First-principles data

[r2SCAN ΔSCF on r2SCAN+rVV10 geometries] clean (0001) surface of ruthenium, surface Ru atom (bonded to 9 Ru, and to Cl of the adsorbate; level with the adsorbate-free surface's top heavy atom; one of 2 alike) beside the adsorbed product of the step BCl3 → BCl2* + Cl*, at a coverage of 0.99/nm² (remark: its lab check passed, but had no case like this; the product may have lower forms): Fermi-referenced Ru 3d5/2 XPS binding energy calibrated to a single measured peak = 279.75 eV, binding energy offset of the ruthenium 3d5/2 photoemission peak from the substrate's own peak = -0.25 eV, initial-state part of BE(Ru 3d5/2) − BE(substrate Ru 3d5/2) = -0.20 eV, screening component of the substrate-referenced ruthenium 3d5/2 binding-energy shift = -0.05 eV